Simulation summary

At the evGW0@r2SCAN level, silver selenide (Ag₂Se) in Cmcm shows a calculated smallest direct gap of 1.214 eV. Experimentally, Ag2Se (P212121) has a band gap of 0.08 eV (293 K).
According to TPSS, CsH2PO3S in Cm has a calculated smallest direct gap of 5.051 eV.
At the DFT-HSE06 level, CdSiF6 in R-3 shows a calculated smallest direct gap of 7.748 eV and a hole mass (harmonic mean over directions) of 2.603 m_e.
At the LMBJ level, BAl2N3 in Cc (+2% biaxial strain in the (100) plane) shows a calculated smallest direct gap of 4.782 eV.